First-principles data

| compound | space group | functional | ΔEf [eV/atom] |
|---|---|---|---|
| K3CaIrO6 | R-3c | r2SCAN | -1.64 |
| Rh4Pb5 | Fmmm | r2SCAN | -0.14 |
| Ni6RhPt | P4/mmm | r2SCAN | -0.04 |
| Na4HgF7 | Cm | r2SCAN | -2.33 |
| Sr2Pd3SnAs4 | P-4m2 | r2SCAN | -0.70 |
| Fr2RbLaF6 | Fm-3m | r2SCAN | -3.48 |
| VRhIrGa | I-4m2 | r2SCAN | -0.60 |
| Ba3AlO4F | Pnma | r2SCAN | -3.29 |
| C15H11FO | P-1 | r2SCAN+rVV10 | -0.12 |
| U3HfZr2N6 | C2/m | r2SCAN | -1.79 |
| Y8GeSe3S3 | R-3m | r2SCAN | -1.90 |
| LaCu2In5 | Immm | r2SCAN | -0.29 |
| La5RuPb3 | P63/mcm | r2SCAN | -0.67 |
| Hf2MoNi | P4/mmm | r2SCAN | -0.24 |
| LaMn6Al6 | Imm2 | r2SCAN | -0.28 |
| Fr3Mn2Cl8 | C2/m | r2SCAN+U+rVV10 | -1.79 |